DFT results

Q: What does r²SCAN give for a freestanding (111) thin film (t = 0.42 nm) of osmium monosilicide (Pm-3m) (5 atomic planes thick, silicon outermost on each side) (remark: not checked against measurements)?
A: The excess energy over the bulk crystal (0 K, surplus atoms referred to diamond Si) is 0.581 eV/atom and the excess energy per nominal surface area (0 K, surplus atoms referred to diamond Si) is 1.55 J/m².

Task: estimate the RPBE on rescaled r2SCAN geometries result for a freestanding (101) thin film (t = 2.96 nm) of diplatinum silicide (I4/mmm) (slab of 27 atomic layers cleaved to leave Pt 0.82 Å above the underlying Si plane on each face) (remark: not checked against measurements).
Answer: excess energy over the bulk crystal (0 K) 0.070 eV/atom and excess energy per nominal surface area (0 K) 1.05 J/m²